Simulation summary

SiHCl₃* dissociation into SiHCl₂* and Cl* on the Si-terminated (112) surface of tetragonal MoSi₂ with 19.4 preadsorbed Mo atoms per nm², cell cross-section 1.24 nm^2 | harmonic transition-state theory on rev-vdW-DF2 (remark: this method missed its lab check on clean surfaces' barriers; the surface itself rearranges; the layer rearranges into a lower form than its reference; a pose with a barely broken bond is lower; an adsorbed state may be short-lived; no saddle was found on the path; further bonds break past the saddle) | base-10 logarithm of the per-site reverse rate constant in s⁻¹ at 300 °C and unit coverages -19.3
amorphous gallium zinc oxide with an atomic Ga:Zn ratio of 1:1, Zn atom (bonded to 4 O; 3.10 Å from the defect) at interstitial H (charge -1; as H on metal; nearest metals Zn at 1.6 Å, Ga at 2.1 Å, Ga at 2.4 Å, Zn at 3.0 Å and Zn at 3.1 Å) | LAK on r2SCAN geometries (remark: such values missed their lab check; a learned potential made the glass; usually not the lowest form at this charge) | C_Q(⁶⁷Zn) 32.9 MHz
reaction Ni(EtCp)* → Ni(cyclo[C(CHCH3)CHCHCHCH])* + H* on Ni(111) | harmonic transition-state theory on rev-vdW-DF2 (remark: this method missed its lab check on barriers; an adsorbate's ring lies on the surface, and has nearly left its metal) | base-10 logarithm of the per-site reverse rate constant in s⁻¹ at 300 °C and unit coverages 5.5
bare iridium (111) substrate, band of the skeletal bend at C bonded to Co, Ir and O (mixed with the symmetric Co-C stretch of CH bonded to two C and Co; skeletal bend at Ir bonded to C, Co and 9 Ir; the 3rd highest in wavenumber of 3 such; one mode per cell) at the reacting site after the step CoCp(CO)2 → Co(C5H5)(CO)* + CO*, supercell cross-section 1.0 nm² | GGA-PBEsol (remark: such values missed their lab check in r2SCAN+rVV10; the product may have lower forms) | band position (harmonic approximation) 416 cm^-1
wurtzite gallium nitride, interstitial rhodium atom (Rhᵢ), charge +1, spin 1, about C3v symmetry, nucleus: Ga with 4 N at 1.92 to 1.94 Å, 4.12 Å from the atom with the most spin, mean of 3 alike | r2SCAN on HSE06 geometries (remark: the isotropic part lacks core polarization; in a test radical the isotropic part was over 25% off the all-electron value) | gallium-69 contact hyperfine constant 93.7 MHz | b(⁶⁹Ga) (axial hf term, A∥ = a + 2b) 5.51 MHz
amorphous gallium zinc oxide with an atomic Ga:Zn ratio of 2:1, O atom (bonded to 2 Ga and 1 Zn; 3.14 Å from the defect) at interstitial H (charge -1; as H on metal; nearest metals Ga at 1.6 Å, Zn at 2.1 Å, Zn at 2.8 Å, Ga at 2.9 Å and Zn at 3.5 Å) | r2SCAN meta-GGA (remark: such values missed their lab check; a learned potential made the glass; usually not the lowest form at this charge; includes a lasting rearrangement of the glass) | ¹⁷O NMR quadrupolar coupling parameter C_Q 5.27 MHz | electric field gradient asymmetry parameter 0.78
hafnon (hafnium silicate), silicon on the hafnium site next to silicon on the hafnium site (Si_Hf–Si_Hf), charge +2, spin 1, about C1 symmetry, nucleus: Si with 4 O at 1.60 to 1.71 Å, part of the defect, 7.06 Å from the atom with the most spin | PBEsol on HSE06 geometries (remark: the isotropic part lacks core polarization) | isotropic HFCC of ²⁹Si 0.01 MHz | ²⁹Si anisotropic HFCC A_aniso (A∥ = A_iso + 2A_aniso) -0.05 MHz
α-cristobalite SiO2(101) with 4.9 single silanols per nm², band of the Si-O stretch of O bonded to Hf and Si (mixed with the Hf-O stretch of O bonded to Hf and Si; one mode per cell) at the reacting site before the step O-HfCl3* + H2Se → O-HfCl2(SeH)* + HCl (earlier: HfCl4 binds at O-H and loses Cl as HCl), 1.6 nm² cell | GGA-PBEsol (remark: not checked against measurements; rough, from few k-points) | per-cell infrared absorption intensity summed over x and y in the surface plane 240 km/mol
crystalline InGaZnO₄ (R3m) at a substitutional Mn doping level of 1.4×10²¹/cm³ (Ga-site fraction 11.1%), layered Ga/Zn ordering, periodically repeated neutral impurities, r2SCAN lattice of the pure host crystal, spin-orbit coupling not included | LAK on r2SCAN geometries (remark: not checked against measurements; one dopant per cell can't show mixed charge states) | number of free carriers per dopant atom in the host bands 0.00
Ru(acac)2(CO)₂* → Ru(acac)(CO)₂* + acac* on Ru(10-15) with 10.6 B nm⁻² preadsorbed, 1.69 nm² cell, acac: acetylacetonate | optB88-vdW//rev-vdW-DF2 (remark: the same calculation in rev-vdW-DF2 missed its lab check on clean surfaces' barriers; the barrier may be too high, as the path starts above the reactants' lowest state; the surface itself rearranges; the search may have missed a lower arrangement of the layer; DFT didn't follow the whole path) | transition-state level on the energy profile, with the gas-phase reactant as zero -2.15 eV
Ru at the Ir(111)/TaN(0001) coincidence interface with Ta-terminated WC-type TaN, interfacial solute density of one atom per 1.02 nm², 16:13 surface cells in coincidence at 13.9°, TaN side strained by 2.7% and 2.7% | r2SCAN meta-GGA (remark: not checked against measurements; an idealized interface, with no sites tried inside the TaN; the host has moments that may be an artifact; the conductor would break within itself first) | solute free-surface segregation energy, Ir fracture surface vs bulk Ir substitutional site (negative if favourable) -0.10 eV
H₃O⁺-assisted cleavage of the Si–N bond of Si(NH₂)F₂-N(SiH₃)₂ (a Si3N4 model cluster) by H₃PO₄ in water, 1 M pre-complexed etchant, +3 explicit H2O, associative route | ωB97M-V/SMD//B3LYP-D4 (remark: this method missed its lab check; no saddle was found, so a constrained structure stands in for it) | electronic energy change from the separated reactants to the first transition state (forming the Si-O bond) -56.8 kJ/mol